Computed values

| crystal | symmetry | theory | result |
|---|---|---|---|
| ordered SnS₁.₅Se₀.₅ | Imm2 | HSE06@PBE | computed lowest direct bandgap 1.461 eV |
| CdZnS2 | P-4m2 | HSE06@PBE | computed band-gap energy 2.34 eV |